Calculated properties

Im-3m Ta(110) on P-6m2 MoP(10-11), fit 4 was studied in r²SCAN+rVV10, where its interfacial work of separation equals 4.85 J/m², its closest atomic contact across the interface equals 2.50 Å and its junction contact potential equals 0.575 eV. Within r²SCAN+rVV10, Si(110) on top of Ba₂TiO₄(101̄) is found to have an interfacial work of separation of 1.72 J/m², a closest atomic contact across the interface of 1.70 Å and an interface dipole potential of 2.76 eV. Within r²SCAN+rVV10, InGaN₂ (space group Pna2₁, orthorhombic) is found to have a D_calc of 6.68 g/cm³, an E_compound − E_competing phases of 14 meV/atom and a crystal binding energy relative to isolated atoms of 4.24 eV atom⁻¹. Within r²SCAN+rVV10, Ba₄N₂Br (space group R3̄m, rhombohedral) is found to have a first-step magnesium uptake by weight of starting material of 5.5 %. Cu₂Mg₃S₄ (space group R3̄m, rhombohedral) was studied in r2SCAN meta-GGA, where its shear modulus equals 49 GPa and its E equals 123 GPa. Within r²SCAN+rVV10, Cmcm YGe(001) on Pnma NiGe(011) is found to have an interfacial work of separation of 2.12 J/m², a closest atomic contact across the interface of 2.40 Å and a junction contact potential of -1.43 eV. Th₂Zr₂Ir (space group I4/mmm, tetragonal) was studied in r2SCAN meta-GGA, where its mean atomic volume equals 25.0 Å^3/atom. Ba₂PbO₄(001) on top of Ba₂SnO₄(001) was studied in r²SCAN+rVV10, where its interfacial work of separation equals 1.44 J/m², its closest atomic contact across the interface equals 2.59 Å and its interface dipole potential equals 0.108 eV. Within r²SCAN+rVV10 with HSE06 band edges, ZnSe(110)/CeO₂(110) is found to have a band offset VBM(ZnSe) − VBM(CeO₂) of 2.26 eV and a band offset CBM(ZnSe) − CBM(CeO₂) of 1.13 eV. Within r²SCAN+rVV10 with HSE06 band edges, Fm-3m LiF(100) on P-43m Cu3NbSe4(100) is found to have a band offset VBM(LiF) − VBM(Cu₃NbSe₄) of -4.56 eV and a band offset CBM(LiF) − CBM(Cu₃NbSe₄) of 5.14 eV. TiB₂(0001) on top of GaP(110) was studied in r²SCAN+rVV10, where its closest atomic contact across the interface equals 2.41 Å and its interface dipole potential equals 0.301 eV. NaI(110)/ScAuSn(110), coincidence cell 2 was studied in r²SCAN+rVV10 with HSE06 band edges, where its band offset VBM(NaI) − VBM(ScAuSn) equals -3.42 eV and its band offset CBM(NaI) − CBM(ScAuSn) equals 0.897 eV. The (150) surface of Zr3P (space group I-4) was studied in r2SCAN meta-GGA, where its WF equals 3.39 eV. Within a dielectric-dependent hybrid with spin–orbit coupling, the junction between CaSnO₃ and PbTiO₃, pseudomorphic on LSAT(001) (remark: this method failed a lab check: barrier for electrons) is found to have a band offset CBM(PbTiO₃) − CBM(CaSnO₃) of -1.01 eV. TiN(100) on top of V₃Ge(100) was studied in r²SCAN+rVV10, where its interfacial work of separation equals 2.68 J/m², its closest atomic contact across the interface equals 1.92 Å and its junction contact potential equals -0.854 eV. Tl₂Cu₂ZrTiTe₆ (space group C2/m, monoclinic) was studied in GGA-PBEsol, where its formation energy per atom equals -0.49 eV atom⁻¹. Within HSE06 hybrid DFT, BiGaGe₁₀O₂₄ (space group Cmm2, orthorhombic) (carriers: electrons) is found to have a HSE06 conduction-band effective mass in the light-mass direction of 0.29 mₑ, a maximum eigenvalue of the electron effective mass tensor at the HSE06 level of 0.88 mₑ, a density of states effective mass for electrons m_de with the HSE06 hybrid functional of 0.46 mₑ, an assured m*_DOS,e (HSE06) of 0.46 mₑ, a HSE06 Fermi surface complexity factor for electrons of 1 and an assured n-type complexity factor calculated with the HSE06 hybrid functional of 1. Within r²SCAN+rVV10, Fm-3m Pt(100) on Pnma CaZrO3(010) is found to have a closest atomic contact across the interface of 2.05 Å and an interface dipole potential of 1.29 eV. BiOCl(001) on top of AuI(001) was studied in r²SCAN+rVV10, where its interfacial work of separation equals 0.187 J/m², its closest atomic contact across the interface equals 3.56 Å and its interface dipole potential equals 0.0175 eV. Within r²SCAN+rVV10 with HSE06 band edges, SnS₂(0001)/ZnV₂O₆(201) is found to have a band offset VBM(SnS₂) − VBM(ZnV₂O₆) of 2.00 eV and a band offset CBM(SnS₂) − CBM(ZnV₂O₆) of 0.695 eV. Within r²SCAN+rVV10, Fm-3m Ag(100) on P42/mnm ZnSb2O6(100) is found to have a closest atomic contact across the interface of 2.22 Å and an interface dipole potential of -2.21 eV. Within Boltzmann equation in r²SCAN, Pa2HfSiN2 (space group I41/amd) (temperature: 300) (remark: without scattering by electrons; metallic, and in good metals electrons carry most of the heat; the lattice part leaves out scattering by electrons, so may be too high) is found to have an average lattice thermal conductivity at 300 K from the Boltzmann transport equation with r2SCAN of 39.80 W/m-K. Within r²SCAN+rVV10 with HSE06 band edges, AlN(101̄0)/OsSb₂(010) is found to have a band offset VBM(AlN) − VBM(OsSb₂) of -1.65 eV and a band offset CBM(AlN) − CBM(OsSb₂) of 3.11 eV. Ti₃AlN(111) on top of GaF₃(0001), coincidence cell 2 was studied in r²SCAN+rVV10 (remark: this method failed a lab check: work of separation), where its interfacial work of separation equals 3.49 J/m².